Calculated properties

At the HSE06 on r2SCAN+rVV10 geometries level, 2H-WS2 (P63/mmc) with Si on 2.08% of the S sites (7.7×10²⁰ cm⁻³) (bulk layered crystal, periodic array of neutral dopants, at the undoped r2SCAN+rVV10 lattice, no spin-orbit coupling) (remark: not checked against measurements) shows a doped-to-pristine valence band velocity ratio with band folding removed, at the level reached by one hole per dopant of 0.71, a spectral weight remaining in the unfolded VB where the Fermi level would lie for one hole per dopant of 64 %, a valence-band weight on Si at the depth one hole per dopant would empty the band to of 4.2 % and an undoped-host share of the valence band on the replaced atom at the Fermi level for one hole per dopant of 0.7 %. According to LAK on r2SCAN geometries, diamond (Fd-3m) with B on 0.781% of the C sites (1.4×10²¹ cm⁻³) (periodic array of neutral dopants, at the undoped r2SCAN lattice, no spin-orbit coupling) (remark: not checked against measurements) has a band velocity at E_F normalised to the undoped value after correction for band folding by the dopant array of 0.96, a band-unfolding weight on the Fermi surface of 89 %, a B contribution to the band at the Fermi level of 4.0 % and a projection of the pristine host band onto the atom the dopant replaces, at the Fermi surface of 0.8 %. According to TASK on r2SCAN geometries, InSb (F-43m) at a substitutional S doping level of 9.0×10²⁰ cm⁻³ (Sb-site dopant fraction x = 6.25%) (periodic impurity array (q = 0), undoped r2SCAN+rVV10 latt. params., w/o SOC) (remark: not checked against measurements; the mass is rough, as the band is strongly mixed) has a band velocity at E_F normalised to the undoped value after correction for band folding by the dopant array of 0.92. At the LAK on r2SCAN geometries level, AlAs (F-43m) with 6.25% of the Al atoms replaced by Si (1.4×10²¹ cm⁻³) (periodic neutral impurities, r2SCAN lattice of the undoped host, spin-orbit coupling neglected) (remark: not checked against measurements) shows a band velocity at E_F normalised to the undoped value after correction for band folding by the dopant array of 0.86, a band-unfolding weight on the Fermi surface of 76 %, a Si contribution to the band at the Fermi level of 15 % and a projection of the pristine host band onto the atom the dopant replaces, at the Fermi surface of 4.0 %.